## ZrTi2Ni2Pd2As4 (Pm)
DFT (r2SCAN) results
Vzz(Zr): -2.24 ×10²¹ V/m²
asymmetry parameter of the electric field gradient at Zr: 0.10
unsigned quadrupole coupling constant (QCC) of Zr: 9.55 MHz
frequency of the uppermost Zr NQR line: 2.86 MHz

## MoP (I41md)
DFT (r2SCAN) results
Vzz(Mo): -2.41 ×10²¹ V/m²
asymmetry parameter of the electric field gradient at Mo: 0.88
unsigned quadrupole coupling constant (QCC) of Mo: 1.28 MHz
frequency of the uppermost Mo NQR line: 0.346 MHz
Vzz(P): -1.12 ×10²¹ V/m²
asymmetry parameter of the electric field gradient at P: 0.75

## LaMg2GeSi (I4mm)
DFT (r2SCAN) results
Vzz(Si): 4.06 ×10²¹ V/m²
asymmetry parameter of the electric field gradient at Si: 0.00

## Pt12Zn3Ga (P4/mmm)
DFT (r2SCAN) results
Vzz(Ga): -0.25 ×10²¹ V/m²
asymmetry parameter of the electric field gradient at Ga: 0.00
unsigned quadrupole coupling constant (QCC) of Ga: 1.02 MHz
frequency of the uppermost Ga NQR line: 0.508 MHz